Calculated properties

r²SCAN gives Cu7Au (Fm-3m) a formation energy from the elements of 0.00 eV per atom.
r²SCAN gives Co1 Ga2 Ni1 (P4/mmm) a formation energy from the elements of -0.28 eV per atom.
r²SCAN gives NaCl-type HfC a formation energy from the elements of -1.10 eV per atom. When it is measured, the formation enthalpy is -1.087 eV/atom (fcc).
HSE06 predicts that Ge1 Mg1 Na2 O4 (I-4) has a formation energy from the elements of -2.07 eV per atom.
HSE06 gives In12 O28 Sb3 Ta1 (C2/m) a formation energy from the elements of -1.62 eV per atom.
r²SCAN gives K4Be3O5 (C2/c) a formation energy from the elements of -2.20 eV per atom.
GGA-PBEsol gives NaCl-type UN a formation energy from the elements of -1.34 eV per atom. In the lab, it shows a formation enthalpy of -69.5 kcal/mol (298 K).
r²SCAN gives Rh1 Sc1 Zn1 (Pnma) a formation energy from the elements of -0.73 eV per atom.
r²SCAN gives spinel CuCr$_{2}$Se$_{4}$ a formation energy from the elements of -0.71 eV per atom.
r²SCAN gives Bi6IrO12 (R-3) a formation energy from the elements of -1.18 eV per atom.
r2SCAN+rVV10 predicts that Be1 Cd1 S2 (Pna2$_{1}$) has a formation energy from the elements of -0.99 eV per atom.
r²SCAN predicts that Al1 As1 Ga2 Te3 (P1) has a formation energy from the elements of -0.43 eV per atom.
r²SCAN predicts that Cu2 In1 La2 (P4/mbm) has a formation energy from the elements of -0.37 eV per atom.
r2SCAN+rVV10 predicts that Cu2 Mg1 S2 Se2 Si1 (C2) has a formation energy from the elements of -0.74 eV per atom.
r2SCAN+U gives orthorhombic FeGaO$_{3}$ a formation energy from the elements of -1.93 eV per atom.
optB86b-vdW predicts that Na2 Pd1 S2 (Cmc2$_{1}$) has a formation energy from the elements of -0.90 eV per atom.
r2SCAN+U gives Al1 Co2 O4 (Imma) a formation energy from the elements of -2.07 eV per atom.
vdW-DF-cx gives Ba2S3 (I41md) a formation energy from the elements of -1.79 eV per atom.
r2SCAN+rVV10 gives Cu2 Hg1 Sn1 Te4 (I-42m) a formation energy from the elements of -0.16 eV per atom.
r2SCAN+rVV10 predicts that O7 Si2 Tl6 (P-3) has a formation energy from the elements of -1.72 eV per atom.
r²SCAN gives Ca1 Pb7 (P4/mmm) a formation energy from the elements of -0.17 eV per atom.
r²SCAN gives In2 O5 Sn1 (Pnma) a formation energy from the elements of -1.78 eV per atom.
r²SCAN gives Cu24NiSn4W3S32 (I-42m) a formation energy from the elements of -0.42 eV per atom.
r²SCAN gives Ga1 Se1 Si1 (R-3m) a formation energy from the elements of -0.46 eV per atom.
r²SCAN predicts that Hg1 N16 Nb15 (Fmm2) has a formation energy from the elements of -1.10 eV per atom.
r²SCAN gives Dy2FeN3 (Immm) a formation energy from the elements of -1.43 eV per atom.
r²SCAN predicts that La7Pd3 (P63mc) has a formation energy from the elements of -0.53 eV per atom.
r²SCAN gives Mn2 P2 Ra1 (I4/mmm) a formation energy from the elements of -1.00 eV per atom.
r2SCAN+rVV10 predicts that Ge2 Zr1 (Cmcm) has a formation energy from the elements of -0.67 eV per atom.
r2SCAN+U predicts that As1 Cr1 O6 Sn1 (P4$_{2}$nm) has a formation energy from the elements of -1.85 eV per atom.
r²SCAN gives Na2Mg2C12O12·2H2O (P21/c) a formation energy from the elements of -1.23 eV per atom.
r2SCAN+rVV10 predicts that stannite Cu$_{2}$BeSnSe$_{4}$ has a formation energy from the elements of -0.47 eV per atom.